DFT results

ScTaO4 (scandium tantalate) (#14) was studied in DFT-PBEsol, where its θD^el equals 562.9 K.
Within SevenNet-l3i5 (machine-learned potential), Hf2CS (R-3m) is found to have a θD^el of 366.1 K.
Ti2ZnPb (#123) was studied in HSEsol, where its θD^el equals 365.7 K.
NaCa2SbO (#123) was studied in SOGGA, where its θD^el equals 410.4 K.